r2SCAN+rVV10 with HSE06 band edges gives cubic TiN(100) on trigonal CdAs2O6(10-10) (remark: this method failed a lab check: a barrier's change between two metals on one substrate) a φ_Bn of 0.628 eV and a φ_Bp of 3.59 eV. r2SCAN+rVV10 gives Fm-3m NaBr(100) on Pm-3m BaSnO3(100) a work of separation of 1.15 J/m2, a shortest nearest-neighbour distance across the interface of 2.66 Å and an interfacial dipole energy of 0.666 eV. r2SCAN meta-GGA gives Ti5Si4 (Pnma, No. 62) a cell volume per atom of 15 A^3/atom. r2SCAN+rVV10 with HSE06 band edges predicts that trigonal ZrS2(0001) with an antifluorite K2Te(111) overlayer has a valence-band edge of K2Te above that of ZrS2 of 1.21 eV and a conduction-band edge of K2Te above that of ZrS2 of 2.32 eV. r2SCAN+rVV10 with HSE06 band edges gives InSe(0001) (P63/mmc) with a tetragonal PbTiO3(100) overlayer a valence-band edge of PbTiO3 above that of InSe of -0.245 eV and a conduction-band edge of PbTiO3 above that of InSe of 1.49 eV. r2SCAN+rVV10 gives wurtz-stannite Cu2CdSiSe4(010) on top of tetragonal CuGaSe2(101) a work of separation of 0.266 J/m2, a shortest nearest-neighbour distance across the interface of 2.43 Å and an interfacial dipole energy of -0.328 eV. r2SCAN+rVV10 predicts that monolayer MoTe2 on NiAl(110) has an ideal work of separation (unrelaxed) of 0.714 J/m2, an interfacial spacing of 2.68 Å, a WF of the contact of 4.89 eV and a vacuum level change (sheet-covered minus bare surface) of -0.663 eV. r2SCAN+rVV10 gives cubic LaSb(100) on top of fcc Cu(111), fit 2 a work of separation of 1.77 J/m2, a shortest nearest-neighbour distance across the interface of 2.59 Å and a contact potential difference of -1.16 eV.